Simulation summary

With PBEsol, we obtain for randomly placed Sn atoms on W sites in W (Im-3m) (3.0 per 100 lattice sites) a density of 19.3 g/cm³ and a volume change from the perfect crystal with as many sites (uncertain by 0.5 points or more) of 0.7 %. Calculations on a C atom (in CH4InO; bonded to 3 H and In) of the adsorbed product of the step O-InMe2* + H2O → O-InMe(OH)* + CH4 (earlier: InMe3 binds at O-H and loses Me as CH4) on hydroxylated bixbyite In2O3(111), with 3.4 bridging OH per nm² (coverage 0.56 per nm²) with r²SCAN+rVV10 (remark: the product may have lower forms) yield a bond length C-H of 1.09 Å, a bond length C-In of 2.14 Å and a height above the adsorbate-free surface's top heavy atom of 2.9 Å. Calculations on SiH$_{2}$Cl$_{2}$* on Si-terminated PtSi(011) (b < a < c) at a preadsorbed F coverage of 5.1 nm⁻² (1.58 nm² cell) with r²SCAN+rVV10//rev-vdW-DF2 (remark: the same calculation in rev-vdW-DF2 missed its lab check on clean surfaces) yield an adsorption energy (negative if bound) of -0.42 eV and a change in adsorption energy from the clean surface (positive if weaker) of -0.02 eV. With G0W0@ωB97X-D3(BJ)//ωB97X-D3(BJ), we obtain for gaseous GeCl2(NMe2)2 (name: dichlorobis(dimethylamino)germane) a binding energy of occupied level 7 (counted from the highest, with levels of like energy grouped) of 13.1 eV, a binding energy of occupied level 8 (counted from the highest, with levels of like energy grouped) of 13.4 eV, a binding energy of occupied level 9 (counted from the highest, with levels of like energy grouped) of 13.4 eV, a binding energy of occupied level 10 (counted from the highest, with levels of like energy grouped) of 14.2 eV, a binding energy of occupied level 11 (counted from the highest, with levels of like energy grouped) of 15.1 eV and a binding energy of occupied level 12 (counted from the highest, with levels of like energy grouped) of 15.5 eV. With HSE06 ΔSCF on r²SCAN+rVV10 geometries, we obtain for a surface Ge atom (bonded to 2 Ge and Si, and to W of the adsorbate; 0.5 Å below the adsorbate-free surface's top heavy atom) beside reacted WF6 (split into F5W (on Ge and Si) and F (on Si)) on Si$_{0.5}$Ge$_{0.5}$(100)-p(2×2) (clean, asymmetric-dimer model) (coverage 0.82 per nm²) (remark: its lab check passed, but had no case like this; one random arrangement of the alloy; a 3p hole stands in for the 3d one; other products may be lower; less sure, as electrons probably drifted into a level that the hole pulls down) a core-level Ge 3d5/2 binding energy (from the vacuum level of the adsorbate-free surface, calibrated to one measured line) of 34.23 eV and a core-level Ge 3d5/2 binding-energy shift (relative to the substrate's own line) of 0.29 eV. Calculations on the removal of one surface atom as LaF3(g) on rearranged form of fluorinated hexagonal La$_{2}$O$_{3}$(0001), with F, after replacing 1.7 O per nm² by 2 F each (1.20 nm² cell) with HSE06//r²SCAN+rVV10 (remark: not checked against measurements; an upper bound) yield a removal energy (at the easiest site found, with any ligands taken from the surface) of 4.22 eV. With r²SCAN (VASP), we obtain for interstitial He at the single Shockley stacking fault (3,1) on (0001) in SiC (P63mc) (4H polytype, Zhdanov numbers counted towards the Si face, charge 0) a Bader charge of He (on the lowest site near the fault's middle) of -0.1 e and a shortest He-Si distance (on the lowest site near the fault's middle) of 2.010 Å. With harmonic transition-state theory on optB88-vdW//rev-vdW-DF2, we obtain for the reaction Ru(EtCp)2* → Ru(cyclo[C(CH2CH3)CCHCHCH])(EtCp)* + H* on Ru(10-15) (remark: the same calculation in rev-vdW-DF2 missed its lab check on barriers; an adsorbate's ring lies on the surface, and has nearly left its metal; the barrier may be too low, as DFT didn't follow the whole path) a log10 of the forward rate constant in s⁻¹ (200 °C) of 8.1, a log10 of the forward rate constant in s⁻¹ (300 °C) of 8.9, a log10 of the forward rate constant in s⁻¹ (400 °C) of 9.4 and a log10 of the backward rate constant in s⁻¹ (300 °C, per site at unit coverages) of -11.5. With r²SCAN+rVV10, we obtain for the band of the torsion of CH3 bonded to C (one mode per cell) at the reacting site after the step O-HfCl3* + tBuOH → O-HfCl2(OtBu)* + HCl (earlier: HfCl4 binds at O-H and loses Cl as HCl) on (101) surface of α-cristobalite SiO$_{2}$ with 4.9 Q³ silanols/nm² (1.6 nm² cell) (remark: such values missed their lab check in r2SCAN+rVV10; the product may have lower forms) a harmonic wavenumber of 311 cm-1 and a harmonic wavenumber with D in place of H of 223 cm-1. Calculations on a complex of a substitutional In impurity at the Ga site and a substitutional Li impurity at the Ga site (In$_{\mathrm{Ga}}$–Li$_{\mathrm{Ga}}$) in GaN (gallium nitride) (charge 0, spin 1, about C1 symmetry, nucleus: N with 3 Ga at 1.94 to 1.96 Å and 1 Li at 2.26 Å, with the most spin) with HSE06 yield a principal ¹⁴N hyperfine value (smallest in size) of -4.41 MHz, a principal ¹⁴N hyperfine value (middle in size) of -4.70 MHz, a principal ¹⁴N hyperfine value (largest in size) of 48.0 MHz and a core-polarization part of the isotropic ¹⁴N hyperfine coupling of -17.8 MHz. With optB88-vdW//rev-vdW-DF2, we obtain for the reaction of Al(N(CH$_{3}$)$_{2}$)3* with Ti(CH$_{3}$)Cl$_{3}$* to form Al(N(CH$_{3}$)$_{2}$)3Cl* and Ti(CH$_{3}$)Cl$_{2}$* on Al-terminated Al$_{3}$Ti(110) (remark: this method puts whole depositions too far uphill) a reaction energy (each species adsorbed separately) of 0.45 eV. With r2SCAN, we obtain for an extra N atom in amorphous TaC (in one cell, at the highest saddle of the easiest endless path, with nearby atoms Ta 1.91, Ta 1.98, Ta 2.00 Å away, without zero-point energy) (remark: not checked against measurements; the glass itself settled at a site, which makes this unsure; a cell of the glass isn't fully settled; the settled glass's own saddles weren't calculated, which makes the barrier unsure; a most stable site has a host atom moved to another place, and a lower one may have been missed; the chain of hops may not join up in DFT; for H in metallic glasses such barriers are mostly above the measured ones; a learned potential made the glass) an activation energy of diffusion of 4.21 eV. With G0W0@ωB97X-D3(BJ)//ωB97X-D3(BJ), we obtain for gaseous CuH(hfac) (name: (hexafluoroacetylacetonato)hydridocopper) (remark: not checked against measurements) a binding energy of occupied level 19 (counted from the highest, with levels of like energy grouped) of 15.7 eV, a binding energy of occupied level 20 (counted from the highest, with levels of like energy grouped) of 16.2 eV, a binding energy of occupied level 21 (counted from the highest, with levels of like energy grouped) of 16.2 eV, a binding energy of occupied level 22 (counted from the highest, with levels of like energy grouped) of 16.3 eV, a binding energy of occupied level 23 (counted from the highest, with levels of like energy grouped) of 17.1 eV and a binding energy of occupied level 24 (counted from the highest, with levels of like energy grouped) of 17.1 eV. Calculations on a substitutional Cl impurity at the Te site (Cl$_{\mathrm{Te}}$) in ZnTe (zinc telluride) (in its lowest form at each charge) with DD-r²SCAN (remark: not checked against measurements) yield a lowest principal value of the elastic dipole (positive if it expands the crystal) (charge +1, Fermi level at the valence band top) of -0.3 eV, a middle principal value of the elastic dipole (positive if it expands the crystal) (charge +1, Fermi level at the valence band top) of -0.3 eV and a highest principal value of the elastic dipole (positive if it expands the crystal) (charge +1, Fermi level at the valence band top) of 2.4 eV. Calculations on a Zn atom (bonded to 4 O; 3.41 Å from the defect) at interstitial H (charge +1; as a hydroxyl; nearest metals Zn at 2.3 Å, Zn at 2.4 Å, Zn at 2.5 Å, Zn at 2.8 Å and In at 3.3 Å) in amorphous In-Zn oxide (In:Zn = 1:3) with HSE06 on r²SCAN geometries (remark: such values missed their lab check; a learned potential made the glass; includes a lasting rearrangement of the glass) yield a quadrupole coupling C_Q of ⁶⁷Zn of 20.6 MHz. Calculations on a C atom (in C9H17N2Zr; bonded to H, 2 C and Zr; one of 5 alike) of the adsorbed product of the step Si-H* + ZrCp(NMe2)3 → Si-Zr(C5H5)(NMe2)2* + HNMe2 on H–Si(100)(2×1) with one Si–H bond per dimer atom (coverage 0.85 per nm²) with PBEsol ΔSCF on r²SCAN+rVV10 geometries (remark: its lab check passed, but had no case like this; the product may have lower forms) yield a core-level C 1s binding energy (from the vacuum level of the adsorbate-free surface, calibrated to one measured line) of 289.74 eV. With DD-PBE0, we obtain for interstitial hydrogen in amorphous aluminum tin zinc oxide (Al:Sn:Zn = 1:2:4) (12 sampled sites that can trap electrons, Fermi level at the conduction band minimum) (remark: a learned potential made the glass; not checked against measurements) a share of sites whose stable charge is -1 of 83 % and a share of sites whose stable charge is +1 of 17 %. With optB88-vdW on rev-vdW-DF2 geometries, we obtain for an ordered monolayer of the phosphonic acid C6H7O3P (R-PO(OH)2 → RPO3* + H2, R = phenyl) on Pt(111) (clean surface) (5 molecules per nm², 2 per cell) (remark: this kind of calculation missed its lab check; such changes were mostly too negative; noisy by about 0.05 eV) a change in work function on coating of -1.86 eV. With r²SCAN + Boltzmann transport with a constant mean free path, we obtain for Co$_{2}$PdTa$_{4}$Se$_{12}$ (cobalt palladium tantalum selenide) (C2/m) (r2SCAN structure, axes b < a < c) (remark: not checked against measurements; without dispersion, so weakly bound layers or chains may lie too far apart; its Fermi surface is small, so slight doping could change this greatly) a transverse orbital magnetoresistance Δρ/ρ (averaged over three axes, with field times mean free path at 100 T nm) of 5.7 %, a transverse orbital magnetoresistance Δρ/ρ (averaged over three axes, with field times mean free path at 1000 T nm) of 170 %, a longitudinal orbital magnetoresistance Δρ/ρ (averaged over three axes, with field times mean free path at 100 T nm) of 2.7 % and a longitudinal orbital magnetoresistance Δρ/ρ (averaged over three axes, with field times mean free path at 1000 T nm) of 46 %. With r2SCAN, we obtain for Re-doped ZnO (P63mc, 2.78% of Zn sites substituted, 1.2×10²¹ cm⁻³) (periodic array of neutral dopants, at the undoped r2SCAN lattice, fifth-lowest competing form, site symmetry m) (remark: not checked against measurements) an energy relative to the preferred form with site symmetry 1 of 0.37 eV, a mean nearest-neighbor distance of Re of 1.984 Å, a shortest nearest-neighbor distance of Re of 1.933 Å, a longest nearest-neighbor distance of Re of 2.096 Å, a displacement of Re from the lattice site of 0.37 Å and a magnetic moment per dopant of 0.54 μB. With HSE06 on r²SCAN geometries, we obtain for an O atom (bonded to 4 Zn; 3.70 Å from the defect) at interstitial H (charge +1; as a hydroxyl; nearest metals Zn at 2.3 Å, Zn at 2.4 Å, Zn at 2.4 Å, Ga at 2.6 Å and Zn at 3.1 Å) in gallium zinc oxide (amorphous, 1 Ga per 5 Zn) (remark: such values missed their lab check; a learned potential made the glass; includes a lasting rearrangement of the glass) a quadrupole coupling C_Q of ¹⁷O of -1.38 MHz. With r2SCAN, we obtain for a complex of a substitutional Si impurity at the Al site and a substitutional Zr impurity at the Al site (Si$_{\mathrm{Al}}$–Zr$_{\mathrm{Al}}$) in sapphire (Al$_{2}$O$_{3}$) (charge -2) (remark: such values missed their lab check) an initial-state O 1s binding-energy shift from the perfect crystal (mean over 3 atoms 2.0 Å from the defect's centre) of -1.42 eV, an initial-state O 1s binding-energy shift from the perfect crystal (mean over 3 atoms 2.5 Å from the defect's centre) of -0.73 eV, an initial-state O 1s binding-energy shift from the perfect crystal (mean over 3 atoms 3.3 Å from the defect's centre) of -1.05 eV, an initial-state O 1s binding-energy shift from the perfect crystal (one atom 4.2 Å from the defect's centre) of -0.34 eV and an initial-state O 1s binding-energy shift from the perfect crystal (mean over 3 atoms 6.1 Å from the defect's centre) of -1.30 eV. Calculations on the protonolysis channel of the gas-phase RhF$_{6}$ + (CH$_{3}$)$_{3}$CNH$_{2}$ reaction leading to Rh((CH$_{3}$)$_{3}$CNH)F$_{5}$ + HF with ωB97X-D3(BJ) (remark: a species has a lower, rearranged form; a species is a high-lying quartet, not what would really form) yield a reaction entropy at 298 K and 1 bar of -1.3 J/(mol K) and a zero-point contribution to the reaction enthalpy of -12.1 kJ/mol. Calculations on the reaction Ni(acac)2* → Ni(CH3C(O)CHC(CH2)O)(acac)* + H* on Ni/Si-terminated NiSi(111) precovered with 2.6 N(CH3)2 per nm² (1.54 nm² cell, acac: acetylacetonate) with harmonic transition-state theory on optB88-vdW//rev-vdW-DF2 (remark: the same calculation in rev-vdW-DF2 missed its lab check on clean surfaces' barriers; a lower path, on which other bonds change too, may exist; only an estimate, as no saddle converged; may be too fast, as any rise to the separated fragments isn't counted) yield a log10 of the reaction probability per collision from the gas (300 °C, if the layer doesn't block it) of -9.5. Calculations on Mg/W co-doped zinc-blende GaN (6.25% Mg and 2.08% W, as fractions of cation sites) (stress-free, one quasi-random Ga44Mg3WN48 cell) with LDA (remark: not checked against measurements) yield an energy relative to the wurtzite phase of 5.2 meV per formula unit. Calculations on a substitutional Ti impurity at the Hf site (Ti$_{\mathrm{Hf}}$) in HfO$_{2}$ (hafnium oxide) (Pca2$_{1}$) (charge +2, spin 1, about C1 symmetry) with r²SCAN on HSE06 geometries (remark: a lower, rearranged state exists; the electron may be partly the host's own) yield a net spin on all the Hf atoms of -0.05 electrons, a net spin on all the O atoms of 2.10 electrons and a net spin on all the Ti atoms of -0.05 electrons. Calculations on the aqueous cleavage of the Si-O bond of SiF3-OSi(OH)3 (a cluster model of SiO2) by F⁻ (2 further explicit waters, etchant at 1 mol/L, associative path) with ωB97M-V/SMD//B3LYP-D4 (remark: this method missed its lab check) yield a Gibbs energy barrier at 25 °C (largest rise from the reactants or any minimum reached first) of 46.2 kJ/mol and a log10 of the Eyring rate per bond in s⁻¹ (25 °C, 1 mol/L of etchant) of 4.7. Calculations on an O atom (neighbours Ga at 1.83 Å (which has 4 O), Zn at 1.92 Å (4 O), Zn at 1.98 Å (5 O), Zn at 2.47 Å (5 O)) in gallium zinc oxide (amorphous, 1 Ga per 2 Zn) (defect-free, quenched sample 4, 1 eV broadening, energy scale calibrated to ZnO's measured peak) with r²SCAN with a full core hole (remark: not checked against measurements; a learned potential made the glass) yield a peak cross-section of the O K-edge absorption (1st of 3 peaks) of 1.14 Mb, a peak cross-section of the O K-edge absorption (2nd of 3 peaks) of 0.98 Mb and a peak cross-section of the O K-edge absorption (3rd of 3 peaks) of 0.43 Mb. With HSE06 on r²SCAN geometries, we obtain for an In atom (bonded to 5 O; 2.90 Å from the defect) at interstitial H (charge -1; as a hydroxyl; nearest metals Zn at 2.5 Å, In at 2.6 Å, In at 2.9 Å, In at 2.9 Å and In at 3.0 Å) in indium zinc oxide (amorphous, 5 In per 1 Zn) (remark: such values missed their lab check, which had only other elements; a learned potential made the glass; it may ionize in a larger cell; metals trap two of the electrons, and in HSE06 such forms are almost never as stable as charge +1) a quadrupole coupling C_Q of ¹¹⁵In of 134 MHz. Calculations on interstitial O near the SiO$_{2}$/4H-SiC interfaces on both polar faces (7.2 Å into the 4H-SiC from interface 1, the Si face, (0001), of 4H-SiC against SiO2, bonded to 1 C + 2 Si at charge +2, bonded to 4 Si at charge -2) with r2SCAN (remark: one site in one model; its depth differs with its charge; the same calculation in HSE06 missed its lab check) yield an effective correlation energy U (charge +1) of 0.43 eV and an effective correlation energy U (charge 0) of 3.59 eV. Calculations on a surface Zn atom (bonded to O and 2 F, and to Cl of the adsorbate; 1.3 Å below the adsorbate-free surface's top heavy atom) beside reacted SiCl4 (split into Cl3Si (on O) and Cl (on Zn)) on fluorinated wurtzite ZnO(10-10), with 11.9 F per nm² (coverage 0.75 per nm²) with r²SCAN on r²SCAN+rVV10 geometries (remark: the surface is metastable, as it has a lower form; other products may be lower) yield a Bader charge of Zn (ground state) of 1.35 e and a Bader charge of Zn (with the core hole, counting its charge) of 1.94 e. Calculations on the reaction Si-CH3 + CH3OH → Si-OCH3 + CH4 of one molecule with one Si-CH3 bond in organosilica glass (SiCOH) with Si:CH3 = 3:1 (model composition Si$_{30}$C$_{10}$O$_{55}$H$_{30}$) (lowest found in a search over such bonds) with PBE0-D3(BJ) on r²SCAN+rVV10 geometries (remark: the same calculation in r2SCAN+rVV10 missed its lab check on reaction energies; the glass is a bond-switching model) yield a reaction energy (from the free gas and the empty glass, with the by-product removed to the gas, negative if favourable) of -1.27 eV.